Calculated properties

crystal & case & method & remark & result \\
\hline
O transfer to the surface (WO2Cl2* → WOCl2* + O*) on the Si-terminated (112) slab of tetragonal WSi2 with a preadsorbed H layer of 7.2 atoms nm⁻² & surface cell area 1.24 nm² & r2SCAN+rVV10//rev-vdW-DF2 & the same calculation in rev-vdW-DF2 missed its lab check on clean surfaces' barriers; the layer rearranges into a higher form than its reference, and a lower one may exist & Ea from the adsorbed reactant 1.00 eV \\
interstitial Cl in amorphous In-Zn oxide (In:Zn = 5:1) & mean over sites & DFT (r2SCAN) & a learned potential made the glass; not checked against measurements; a lower hop is often missed; one hop doesn't show how mobile it is & lowest single-hop migration barrier of Cl, charge -1 1.29 eV \\